Formula & Space group & Case & Theory & Remark & Result \\
\hline
Ti3Sb & Pm-3m & (111) surface, 4.7 Å film & rMS-RPBEl & - & near-Fermi-level density of states (DOS, window half-width ≈ 0.2 eV) 1.498 states/eV per atom \\
Ba₃Mg₂ & P4/mmm, No. 123 & - & r2SCAN+rVV10 & - & theoretical band-gap energy 0.00 eV \\
PdNiGe & P4/nmm & Ag substituting for Ge, 1 in 8 & HSE06 & doubtful: it includes the strain energy of another functional's geometry & substitution energy E_sub 2.38 eV \\
Y₃Ni₇Ge₄ & C2/m, No. 12 & neutral Y vacancy defect (site 2 of 2), 28-atom supercell & r2SCAN & - & near-Fermi-level density of states (DOS, window half-width ≈ 0.4 eV) 0.660 states/eV per atom \\
Sn3O4 & Pbam & (100) surface, 14.6 Å film & r2SCAN & doubtful: it includes the strain energy of another functional's geometry & γ_surf 0.33 J m⁻² \\
SrSnTeO6 & P312 & Nb substituting for Sn, 1 in 6 & PBEsol & doubtful: the moment doesn't fit the electron count, so bands are partly filled on this k-mesh & net magnetic moment of the simulation cell (spin only) 0.777 μ_B; maximum local spin moment 0.180 μ_B \\
Cu₂Al₃ & P-3m1, No. 164 & Ni replacing Cu, 1/12 substitution & PBEsol & - & substitution energy E_sub -1.39 eV \\
Y₂PdGe(001) surface & P2₁/m, No. 11 & d_slab = 14.5 Å & optB88-vdW & - & near-Fermi-level density of states (DOS, window half-width ≈ 0.2 eV) 0.422 states/eV per atom \\
Ba₂Zn₂SeS₃ & Pm, No. 6 & - & PBEsol & - & K_0 29 GPa \\
Au₅Cu₃ & Cmmm, No. 65 & Cd replacing Au (site 1 of 3), 1/20 substitution & HSE06 & - & near-Fermi-level density of states (DOS, window half-width ≈ 0.4 eV) 0.223 states/eV per atom \\
CrSi(110) surface & P4/nmm, No. 129 & d_slab = 10.6 Å & HSE06 & doubtful: it includes the strain energy of another functional's geometry & γ_surf 2.11 J m⁻² \\
Zr2ZnAl & I4/mmm & - & r2SCAN+SOC & - & ΔE_f -0.39 eV per atom \\